Cl(ads) on Rh(111) with an existing CO coverage of 7.9 nm⁻², lateral cell area: 1.01 nm² | rev-vdW-DF2 | nearest-neighbour Cl_ads–Rh_surf distance: 2.42 Å